amorphous In0.8Zr0.12Hf0.08O1.6 by r2SCAN with HSE06's shift (remark: a learned potential made the glass) -> n at 633 nm 2.107
amorphous In80W13Sn7 oxide by r2SCAN+rVV10 (remark: a learned potential made the glass) -> mass per unit volume 6.878 g/cc, Young's modulus of elasticity 93.8 GPa, mean cationic coordination number ⟨CN⟩ 5.66, mean nearest-neighbour bond distance 2.113 Å, formation energy per atom -1.87 eV/atom
amorphous Sb20Sn5Te75 by r2SCAN+rVV10 (remark: a learned potential made the glass) -> mass per unit volume 5.877 g/cc, Young's modulus of elasticity 21.9 GPa, average coordination number 2.61, mean nearest-neighbour bond distance 2.902 Å, formation energy per atom 0.0237 eV/atom
amorphous Ga0.4Zn0.32Zr0.28O1.48 by r2SCAN with HSE06's shift (remark: a learned potential made the glass) -> calculated optical band gap (Tauc) 4.05 eV, n at 633 nm 2.018
amorphous Si0.5Al0.23Ti0.22Zr0.05O1.885 by r2SCAN+rVV10 (remark: a learned potential made the glass) -> mass per unit volume 2.798 g/cc, Young's modulus of elasticity 76.0 GPa, mean cationic coordination number ⟨CN⟩ 4.33, mean nearest-neighbour bond distance 1.752 Å, formation energy per atom -3.09 eV/atom
amorphous Zr43Al31Bi26 oxide by r2SCAN with HSE06's shift (remark: a learned potential made the glass) -> calculated optical band gap (Tauc) 4.14 eV, n at 633 nm 2.157
amorphous Ta0.39La0.35Si0.26O2.02 by r2SCAN (remark: a learned potential made the glass) -> static dielectric constant ε0 15.3
a-Al–Ge–Na–Ti–O (21 at.% Al, 11.1 at.% Ge, 5.5 at.% Na, 2 at.% Ti and 60.4 at.% O) by r2SCAN (remark: a learned potential made the glass) -> static dielectric constant ε0 8.53
amorphous Si0.73C0.27 (density 2.199 g/cm³) by r2SCAN (remark: a learned potential made the glass) -> static dielectric constant ε0 14.0
amorphous Y0.83Si0.17O1.585 by r2SCAN with HSE06's shift (remark: a learned potential made the glass) -> calculated optical band gap (Tauc) 5.45 eV, n at 633 nm 1.910
amorphous Ti61Pb39 oxide by r2SCAN with HSE06's shift (remark: a learned potential made the glass) -> calculated optical band gap (Tauc) 3.67 eV, n at 633 nm 2.356
amorphous Zn0.51Ga0.49O1.245 by r2SCAN with HSE06's shift (remark: a learned potential made the glass) -> n at 633 nm 1.944